Simulation summary

Calculations on HI adsorbed on Mo(110) precovered with 12.5 CO per nm² (1.12 nm² cell) with optB88-vdW//rev-vdW-DF2 (remark: the same calculation in rev-vdW-DF2 missed its lab check on clean surfaces) yield an adsorption energy ΔE$_{ads}$ (exothermic negative) of -0.21 eV.
With PBEsol ΔSCF on r2SCAN+rVV10 geometries, we obtain for an S atom (in SH; bonded to H, and to Hf of the surface; accepting 2 H bonds from O) of reacted H2S (split into SH (on Hf) and H (on O)) on hydroxylated monoclinic HfO2(-111), with 2.3 terminal OH, 2.3 bridging OH and 2.3 H2O per nm² (coverage 0.76 per nm²) (remark: not checked against measurements; other products may be lower) a shift in S 2p3/2 core ionisation energy relative to sulfur attached to 2 H in H$_{2}$S gas of -3.80 eV.
With rev-vdW-DF2, we obtain for the reaction Si3H8* → SiH3SiHSiH3* + H* on Si-terminated tetragonal WSi2(112) precovered with 4.8 CH3 per nm² (1.24 nm² cell) (remark: not checked against measurements; the layer rearranges into a higher form than its reference, and a lower one may exist) an energy of reaction with all species adsorbed separately of 0.07 eV.
Calculations on a Ga atom (bonded to 5 O; 3.38 Å from the defect) at an O vacancy (charge +2; the missing O was bonded to 2 Ga and 1 Zn; nearest metals Ga at 1.6 Å, Ga at 2.4 Å, Zn at 2.8 Å, Ga at 3.4 Å and Ga at 3.6 Å) in amorphous gallium zinc oxide with an atomic Ga:Zn ratio of 5:1 with r²SCAN (remark: such values missed their lab check; a learned potential made the glass) yield a C_Q(⁷¹Ga) of 5.6 MHz and an asymmetry parameter of the nuclear quadrupole interaction of 0.54.
With HSE06 ΔSCF on r2SCAN geometries, we obtain for a Ti–Y defect pair (TiHf–YHf) in HZO (HfZrO$_{4}$) in Pc (polar orthorhombic phase, Hf and Zr in alternate (001) planes, charge -1, atom: Ti with 7 O at 1.82 to 2.50 Å, part of the defect) (remark: such values missed their lab check, which had only other elements) a ΔE$_{B}$(Ti 2p) relative to Ti_Hf (q = 0) of -0.28 eV.
Calculations on a Cu-on-Hf substitution (CuHf) in hafnon (hafnium silicate) (charge -2, spin 1/2, about C2v symmetry, nucleus: O with 1 Si at 1.61 Å, 1 Cu at 2.11 Å and 1 Hf at 2.17 Å, 2.11 Å from the atom with the most spin, mean of 2 alike) with PBEsol on HSE06 geometries yield an isotropic part of the ¹⁷O hyperfine tensor of -37.7 MHz, an electron–nuclear dipolar coupling constant T for ¹⁷O (A∥ = A$_{iso}$ + 2T) of -8.45 MHz and a spin density integrated over the atom's Voronoi cell of 0.051 electrons.
With HSE06 ΔSCF, we obtain for a Si atom (bonded to 3 C at 1.86 to 1.88 Å and 1 S at 2.27 Å; bonded to the added S; 0.8 Å into the 4H-SiC from the interface at the Si face (0001) of 4H-SiC) at a Si dangling bond (backed by three C) with added SH (charge +1; spin moment 1 μB; 0.7 Å into the amorphous SiO2 from the interface at the Si face (0001) of 4H-SiC) in a stack of SiO2 on the polar faces of 4H-SiC (remark: atoms' shifts narrowly missed their lab check; one small model of the interface; the mean of any spin-split line; the frozen core made Si's shifts 12% too large in test molecules) a Si 2p core-level shift relative to the same atom in the defect-free structure of 1.54 eV.
With rev-vdW-DF2//r2SCAN+rVV10, we obtain for the removal of one surface atom as AlF3(g) on (1-102)-oriented α-Al$_{2}$O$_{3}$ with 6.6 HF/nm² adsorbed on a previously adsorbate-free surface (1.22 nm² cell) (remark: not checked against measurements; an upper bound) an E$_{rem}$, lowest value among the sites found, any ligands sourced from the surface of 4.53 eV.
Calculations on the decomposition of CH$_{2}$CHCHC* into CHCHCHC* and H* over the Mo/Si-terminated (110) facet of MoSi$_{2}$ in its tetragonal phase with RPBE//rev-vdW-DF2 (remark: not checked against measurements) yield an energy of reaction with all species adsorbed separately of 0.29 eV.
With r2SCAN on HSE06 geometries, we obtain for a C–Mg defect pair (CN–MgB) in c-boron nitride (charge -1, spin 1/2, about C3v symmetry, nucleus: B with 1 C at 1.54 Å and 3 N at 1.57 to 1.58 Å, 1.54 Å from the atom with the most spin, mean of 3 alike) (remark: in a test radical the isotropic part was over 25% off the all-electron value) an isotropic hyperfine parameter a for ¹¹B of -26.9 MHz and a dipolar hyperfine coupling T of ¹¹B (A∥ = a$_{iso}$ + 2T) of 2.85 MHz.
With r²SCAN, we obtain for a Zn atom (bonded to 4 O at 1.87 to 2.11 Å) in amorphous In-Ga-Zn-O (In:Ga:Zn = 1:1:4) (defect-free, quenched sample 5) (remark: such values missed their lab check; a learned potential made the glass) a C_Q(⁶⁷Zn) of -29.3 MHz and an asymmetry parameter of the nuclear quadrupole interaction of 0.30.
With RPBE ΔSCF on r2SCAN+rVV10 geometries, we obtain for a Ti atom (in C4H12N2Ti; bonded to 2 N, and to 3 Ir of the surface) of the adsorbed product of the step Ti(NMe2)3* → Ti(NMe2)2* + NMe2* (earlier: Ti(NMe2)4 dissociates at its bond to NMe2) on adsorbate-free Ir(111) (coverage 0.98 per nm²) (remark: its lab check passed, but had no case like this; its calibration, in a metal, may not carry over; the product may have lower forms; less sure for a transition metal in a compound) a Ti 2p3/2 core-level binding energy relative to E$_{F}$ (calibrated against one experimental peak) of 454.54 eV.
With r2SCAN+rVV10, we obtain for one Ar atom in CaMgSi$_{2}$O$_{6}$ in the amorphous state (remark: not checked against measurements; a learned potential made the glass; in some cells a lower path may be missing, or the top is approximate, as no saddle converged) a median percolation barrier for permeation through 5 glass cells, each measured from the free gas of 2.41 eV, a permeation barrier including zero-point energy, from the gas phase to the top of the easiest path through the glass (median over 5 cells) of 2.44 eV, a median diffusion barrier over 5 cells (highest point on the lowest-barrier path through the glass, relative to the lowest-energy site) of 2.60 eV and a migration energy E$_{m}$ including zero-point energy (highest point of the easiest path across the glass, relative to the most stable site, 5-cell median) of 2.62 eV.
Calculations on a C–Cl defect pair (CO–ClO) in monoclinic zirconia (charge -2, spin 1/2, on the O site with 4 Zr at a mean 2.21 Å and the O site with 3 Zr at a mean 2.09 Å, about C1 symmetry, nucleus: Zr with 6 O at 2.11 to 2.28 Å and 1 Cl at 2.41 Å, with the most spin) with DD-PBE0 on HSE06 geometries (remark: hardly checked against measurements for such a metal; the orbital term is left out, and may be large; the isotropic part lacks core polarization) yield a ⁹¹Zr anisotropic hyperfine coupling constant b (A∥ = a + 2b) of -10.1 MHz.
With GGA-PBEsol, we obtain for monoclinic (P21/c) Hf0.5Zr0.5O2 with La on 3.12% of the cation sites and P on 3.12% of the cation sites (stress-free, one quasi-random Hf15Zr15LaPO64 cell) an average low-frequency dielectric constant at constant strain of 20.2, a smallest principal value of ε$_{r}$^S (static) of 17.0, a middle eigenvalue of the static dielectric tensor at fixed strain of 21.0 and a largest principal static relative permittivity ε^S of 22.5.
Calculations on an Al–Mn defect pair (AlGa–MnGa) in wurtzite gallium nitride in P6$_{3}$mc (charge +1, spin 3/2, about C1 symmetry, nucleus: Ga with 4 N at 1.93 to 1.95 Å, 3.24 Å from the atom with the most spin) with PBEsol on HSE06 geometries (remark: the isotropic part lacks core polarization) yield an isotropic hyperfine parameter a(⁶⁹Ga) of 29.1 MHz and an axial hyperfine coupling constant b of ⁶⁹Ga (with A∥ = a + 2b) of 2.17 MHz.